Calculations on InGaO2 [R-3m] with r2SCAN+rVV10 yield a net magnetization of 0.00 μ_B/atom.
With HSE06 hybrid DFT, we obtain for ZnTe (zinc telluride) a computed bandgap of 2.30 eV. In experiments on it, the band gap is 2.26 eV (298 K).
Calculations on Fe2InO4 [C2/m] with r2SCAN meta-GGA yield a shear modulus μ of 55 GPa and a Young's modulus of 148 GPa.
Calculations on a (001) slab of Zr2Si (dizirconium silicide) [I4/mcm] with r2SCAN meta-GGA yield an E_surf of 2.12 J/m2.
With the study of doping limits (r2SCAN, against HSE06's band edges), we obtain for BiGaO3 [R3c] a p-type Fermi-level pinning energy above the valence-band maximum of 1.01 eV and an n-type dopability limit below the conduction-band minimum (CBM) of 1.45 eV.
Calculations on CePt2In6Pb [I4/mmm] with r2SCAN+rVV10 yield a formation enthalpy of -0.57 eV/atom.
Calculations on Nb on Lu's site in X2-Lu2SiO5 [C2/c] with the study of a defect in HSE06 (with r2SCAN's lattice and size correction) yield a HSE06 donor charge transition level below the conduction band minimum of 2.12 eV, an E_A − E_VBM of the defect (HSE06) of 5.90 eV and a depth of the deepest CTL from the closest band edge (HSE06 hybrid functional) of 2.97 eV.
With r2SCAN+rVV10, we obtain for spinel CuRh2S4 [Fd-3m] an elongation of the Wulff polyhedron of 1, a flatness of the equilibrium crystal shape of 1, an average surface energy of the equilibrium crystal shape of 1.147 J/m2, an E_form (5 nm NP) of -0.434 eV/atom and a particle sphericity from the Wulff construction of 0.97.
With r2SCAN meta-GGA, we obtain for a ScHf3Zr2(11-20) slab [P-62m] an E_surf of 1.87 J/m2.
Calculations on the (310) surface of Nb4W5 [I4/mmm] with r2SCAN meta-GGA yield an E_surf of 3.33 J/m2.
Calculations on ZnNiTe3O8 [C2] with HSE06 hybrid DFT yield a computed direct gap E_g^dir of 4.58 eV, a theoretical density of 5.54 g/cm^3 and a ΔE vs. competing phases of 2 meV atom⁻¹.
Calculations on paralstonite barium calcium carbonate with an estimate of Ce³⁺'s light (r2SCAN+U ΔSCF and a learned potential's force constants, scaled to measurement) yield an estimated Ce³⁺ 5d–4f photoluminescence (PL) energy of 3.25 eV.
Calculations on a P interstitial (P_i) in low tridymite (silica) [Cc] with r2SCAN meta-GGA (remark: with the framework broken) yield a P binding energy (one added atom) of -3.25 eV.
Calculations on MgTi16Fe15 [Fm-3m] with r2SCAN meta-GGA yield a theoretical density of 6.53 g/cm^3, a ΔE vs. competing phases of 44 meV atom⁻¹, a crystal binding energy relative to isolated atoms of 4.75 eV/atom and an electronic density of states at the Fermi level N(E_F) of 0.21 per eV per atom.
Calculations on ThCoGe [P4/nmm] (treated as non-magnetic) with r2SCAN meta-GGA yield an atomic volume of 19.7 Å³/atom.
With r2SCAN meta-GGA, we obtain for Sc4V23CuGe24 [C2] a computed bandgap of 0.00 eV.